DFT results

formula; symmetry; system; theory; remark; result; expt.
monoclinic Sr₂ZrTiO₆ (strontium zirconium titanium oxide); P2₁/c; lattice parameters set to Sr₂ZrSnO₆ values; PBEsol; doubtful; hole effective mass (harmonic mean over directions) 3.386 m_e; -
triclinic C₈H₂₀Cu₂I₂N₄S₄; P1̄; under 0.5 GPa; r2SCAN+D3(BJ); doubtful; hole effective mass (harmonic mean over directions) 6.274 m_e; -
half-Heusler HfPtPb; F-43m; -; vdW-DF3-opt2; -; "hole effective mass (harmonic mean over directions) 0.236 m_e; isotropic shear modulus μ (Hill approximation) 55.24 GPa; aggregate Young's modulus Y (VRH) 145.8 GPa; single-crystal elastic constant C11 197.2 GPa; single-crystal elastic constant C12 103.0 GPa"; -
tetragonal In₂VAsO₈; I4̄; -; TASK; -; "hole effective mass (harmonic mean over directions) 1.991 m_e; median optical transition energy 7.762 eV"; -
trigonal Na₂SrSe₂ (sodium strontium selenide); P3̄m1; -; PBEsol; -; hole effective mass (harmonic mean over directions) 1.285 m_e; -
rhombohedral Y₃ScO₆ (yttrium scandium oxide); R3̄; -; PBEsol; doubtful; hole effective mass (harmonic mean over directions) 1.484 m_e; -
monoclinic C₄H₉NO₄Se; Pc; -; rVV10; -; hole effective mass (harmonic mean over directions) 2.252 m_e; -
alpha-boron; -; +0.8% (112̄0) biaxial strain; r2SCAN; -; "hole effective mass (harmonic mean over directions) 0.278 m_e; strain energy 1.531 meV per atom; avg. in-plane stress (+ = tension) 4.399 GPa"; unstrained B (β-rhombohedral, R-3m): hole mass 1.8 m_e
triclinic ordered Hf₀.₁₂₅Ti₀.₈₇₅O₂; P1; -1% [001] uniaxial strain; PBEsol; -; "hole effective mass (harmonic mean over directions) 1.555 m_e; strain energy 0.602 meV per atom; uniaxial tensile stress (negative in compression) -1.584 GPa"; -
trigonal Ti₂SnHfS₈ (titanium tin hafnium sulfide); P3m1; -; HLE16; -; hole effective mass (harmonic mean over directions) 1.698 m_e; -
hexagonal SrHOI; P6₃mc; -; r2SCAN+D3(BJ); -; hole effective mass (harmonic mean over directions) 0.885 m_e; -
tetragonal Na₂AlH₅ (sodium aluminum hydride); P4/mmm; -; optB88-vdW; -; hole effective mass (harmonic mean over directions) 1.034 m_e; -
wolframite nickel tungstate; -; -; PBEsol; doubtful; hole effective mass (harmonic mean over directions) 1.593 m_e; -
orthorhombic Mg₂Hg₃SeSTe₃; C222₁; -; r2SCAN+D4; -; hole effective mass (harmonic mean over directions) 0.428 m_e; -
Lu2CCl2; R-3m; at 2 GPa; r2SCAN+D3(BJ); -; hole effective mass (harmonic mean over directions) 0.930 m_e; -
rhombohedral CoRh₃As₄S₄; R3; -; rSCAN; -; hole effective mass (harmonic mean over directions) 0.441 m_e; -